Simulation summary

Within HSE06 ΔSCF on r2SCAN+rVV10 geometries, a C atom (in a molecule with no bond to the surface; bonded to 3 H and Si; one of 3 alike) of intact adsorbed SiMe3(OH) on α-cristobalite SiO2(101) slab with single (Q3) silanols at a coverage of 4.9 nm⁻² (coverage 0.61 per nm²) (remark: not checked against measurements) is found to have a core-level C 1s binding-energy shift (relative to C bonded to 3 H and Si in gaseous SiMe3(OH)) of 0.10 eV.
Within r2SCAN, an O atom (bonded to 2 In and 1 Ga; 3.32 Å from the defect) at an O vacancy holding two H (charge +2; as one H on metal and a hydroxyl; the missing O was bonded to 1 In and 2 Ga; nearest metals Ga at 1.9 Å, In at 2.1 Å, Ga at 2.5 Å, In at 3.1 Å and Ga at 3.5 Å) in amorphous In-Ga-Zn oxide (In:Ga:Zn = 2:3:1) (remark: not checked against measurements; a learned potential made the glass; without the cell's charged background, about 0.2 eV higher per unit of positive charge; with the core hole its sign may differ) is found to have an O 1s BE shift (initial state only) vs. mean O BE of the defect-free film of 0.16 eV and an initial-state ΔBE(O 1s) vs. the same atom without the defect of 0.15 eV.
Within RPBE at r2SCAN's lattice, the Mg-Si pair (Mg_Zr–Si_Zr) in monoclinic ZrO2 (P21/c) (charge -2, C1 symmetry, local vibrational mode: the 3rd highest of 3, mainly a stretch of O-Si) (remark: its lab check passed, but had no case like this; the structure may be metastable in r2SCAN) is found to have a harm. freq. of 842 1/cm.
Within r2SCAN, non-polar orthorhombic (Pbcn) HfO2 with La on 6.25% of the cation sites and Nb on 6.25% of the cation sites (clamped to the polar phase's (001) plane at 0% biaxial strain, in its own lowest orientation, one quasi-random Hf28La2Nb2O64 cell) (remark: not checked against measurements) is found to have a total energy difference with respect to the Pca2_1 ferroelectric film of 29.1 meV per formula unit.
Within PBE0-D3(BJ)/SMD//B3LYP-D4, the Si-O bond-breaking reaction in wet etching of As-doped oxide (modeled as a Si(OH)3-OAs(OH)2 cluster) by aqueous H2PO4⁻ (3 further explicit waters, etchant at 1 mol/L, associative path) (remark: this method missed its lab check) is found to have a Gibbs free energy of activation ΔG‡ at 25 °C for the greatest climb from the reactants or any previously reached minimum of 55.1 kJ/mol and a base-10 logarithm of the per-bond Eyring rate in s⁻¹ at 25 °C and an etchant concentration of 1 mol L⁻¹ of 3.1.
Within r2SCAN+rVV10, the band of the W-F stretch of F bonded to W (the lower in wavenumber of 2 such; one mode per cell) at the reacting site after the step O-H* + O-WF5* → (O)2WF4* + HF (earlier: WF6 binds at O-H and loses F as HF) on a-InGaZnO4 terminated by OH at an areal density of 6.9 nm⁻² (1.2 nm² cell) (remark: one small patch, and a learned potential made the glass; the product may have lower forms) is found to have an average interatomic distance in the bonds that stretch of 1.907 Å, a longitudinal Cartesian force constant between the bonded atoms of 17.6 eV/Å² and a relative contribution of the named vibration to the band of 79 %.
the symmetric [1-10] tilt boundary Σ19 (116) with Ag solute in its core in body-centred cubic Mo (substituting for Mo, 3.27 solute atoms per nm²) was studied in LAK + Landauer transport (remark: the same calculation in r2SCAN missed its lab check on pure metals' clean boundaries; may not be converged), where its additional specific resistance due to the solute equals 0.061 fΩ m², its resistance–area product (RA) equals 0.957 fΩ m², its mean electron reflectivity equals 53.3 % and its Landauer conductance per unit area equals 0.5572 ×10¹⁵ S/m².
Within HSE06-D3(BJ)//r2SCAN+rVV10, the reaction AlCH3(g) + H* → AlH(CH3)* (insertion in a surface bond) at a surface Si atom on H-terminated 3C-SiC(001)-(2×1) (1.52 nm² cell) (remark: not checked against measurements) is found to have a reactant adsorption energy (negative if bound) of -0.70 eV and an energy change on going from the separated reactants to the product of -1.87 eV.